{"formula": "cubic SiGe", "sg": "F-43m, no. 216", "case": "Ge primary knock-on atom (PKA), primary knock-on atom with 4 bonds to Si, given 18.8 eV of kinetic energy along [0.17 -1 0.01], 48° from head-on with a bonded neighbor, aimed 1.6 Å wide of the Si atom 4.3 Å ahead, one 144-atom simulation at 0 K", "xc": "r2SCAN molecular dynamics", "time of the highest potential energy [fs]": 152.4, "distance of the struck atom from its site (at the highest potential energy) [Å]": 3.87, "closest Ge-Ge approach in the cell [Å]": 2.07, "closest Ge-Si approach in the cell [Å]": 1.94, "closest Si-Si approach in the cell [Å]": 2.23}
{"formula": "OH-covered amorphous SiO2 (4.1 nm⁻²)", "case": "etch step (*O)3Si(OH) + HF(g) + NH3(g) → (*O)2SiF(OH) + *OH + NH3(g) (HF breaking the Si-O back bond, with NH3 as the proton's relay), at one SiO₄ unit with initial-state Si–O distances of 1.60, 1.63, 1.64 and 1.64 Å, lateral cell area 1.45 nm²", "xc": "r2SCAN+rVV10", "remark": "not checked against measurements; one patch of a glass that a learned potential made; one site of one small amorphous model; the surface is metastable, as it has a lower form", "co-adsorption energy of both molecules before reaction (negative if bound) [eV]": -1.83, "reaction energy (from the separated reactants to the separated products) [eV]": -0.92, "reaction energy (from the separated reactants to the separated products, at the best site found) [eV]": -1.68, "reaction energy (from the separated reactants to the adsorbed products, before desorption) [eV]": -1.64}
{"formula": "adsorbed Co(PF2)(PF3)2 on Al/Co-terminated CoAl(110)", "xc": "rev-vdW-DF2", "remark": "the program warned about an electronic state", "net Bader charge on the adsorbate [e]": -1.24, "work function change on adsorption (one adsorbate per 1.6 nm²) [eV]": 0.55, "highest harmonic wavenumber of the adsorbate [cm-1]": 844}
{"formula": "oxidative attack of peracetic acid on the Si–Ge bond of SiH2(OH)–Ge(GeH3)3 (a cluster mimicking SiGe) in aqueous medium", "case": "stepwise oxidative pathway, 1 M etchant, 3 added explicit waters", "xc": "B3LYP-D4/C-PCM", "remark": "this method missed its lab check; ωB97M-V's barriers for Ge and SiGe are far above those from measured etch rates", "Gibbs energy rise at 25 °C (between the two points that set ωB97M-V's barrier) [kJ/mol]": 60.3}